Compound	Case	Theory	Remark	Result
α-cristobalite SiO2(101) terminated by 4.9 non-geminal single silanol groups per nm²	reaction O-H* + HfCp(NMe2)3 → O-Hf(NMe2)3* + CpH (first ligand exchange), 1.63 nm² supercell	ωB97M-V//r2SCAN+rVV10	not checked against measurements; other bonds change too	energy change on going from the separated reactants to the separated products -2.13 eV; reaction energy to the adsorbed product state, referenced to the separated reactants, before desorption -1.43 eV
reaction Co(tmeda)Cl2* + SiI3* → Co(tmeda)Cl* + SiClI3* on Co/Si-terminated CoSi(100)	tmeda: tetramethylethylenediamine	r2SCAN+rVV10//rev-vdW-DF2	this method puts whole depositions too far uphill; the energy of spin polarization is rev-vdW-DF2's; an adsorbate has partly split; the slab's lower magnetic state isn't used	surface reaction energy ΔE, each adsorbate in its own cell 0.45 eV
Si36O75H6 model of amorphous SiO2 with a 1:6 OH-to-Si ratio	reaction Si-OH + HCl → Si-Cl + H2O of one molecule with one Si-OH bond, one representative site: d(Si–O) = 1.62 Å, ∠Si–O–H = 122°, attacked Si neighbors 4 O, leaving O neighbors 1 H + 1 Si	r2SCAN+rVV10	this method missed its lab check on reaction energies; the glass is a bond-switching model	net reaction energy (zero at infinitely separated molecule and glass, byproduct evolved as free gas, exothermic negative) 0.35 eV
Si(100)-(2×1), with one H on each dimer atom	reaction SnCl4 → SnCl3* + Cl* (opening one of the surface's Si-Si bonds), 1.18 nm² cell	optB88-vdW//r2SCAN+rVV10	not checked against measurements; other bonds change too	reaction energy to the adsorbed products, relative to the separated reactants -1.15 eV
the reaction Al(CH3)Cl* → Al(CH3)* + Cl* on W(110)	-	optB88-vdW//rev-vdW-DF2	this method puts whole depositions too far uphill; a bond is so stretched that an adsorbate may be little more than its pieces	surface reaction energy ΔE, each adsorbate in its own cell -0.35 eV
the reaction Mo(NH2)Br3* → Mo(HBr)(NH)Br2* on Mo/N-terminated β-Mo2N(001)	-	r2SCAN+rVV10//rev-vdW-DF2	this method puts whole depositions too far uphill; may include the slab's own magnetism	surface reaction energy ΔE, each adsorbate in its own cell 2.72 eV
Cu2O(100) with 5.6 bridging OH per nm² (a model of copper's native oxide)	reaction SiMe2(NMe2)2 → SiMe2(NMe2)* + NMe2* (with further changes of bonds; SiMe2(NMe2)2 = bis(dimethylamino)dimethylsilane), 1.43 nm² cell	HSE06-D3(BJ)//r2SCAN+rVV10	not checked against measurements; other bonds change too	reaction energy to the adsorbed products, relative to the separated reactants -1.70 eV
clean Mo(110) surface	reaction AlMe2(OiPr) → C5H12AlO* + H* (by C-H scission; AlMe2(OiPr) = isopropoxodimethylaluminium), surface cell area 1.12 nm²	RPBE//r2SCAN+rVV10	not checked against measurements; other bonds change too	reaction energy to the adsorbed products, relative to the separated reactants -1.66 eV